O adatom on Hf(0001) / PBEsol / dTS(ad–Hf), shortest, lowest-barrier hop: 1.98 Å / elevation above the unadsorbed surface's outermost atom at the activated state of the easiest hop: 1.25 Å / magnitude of the adatom's Hirshfeld spin moment at the transition state of the lowest-barrier hop: 0.00 Bohr magnetons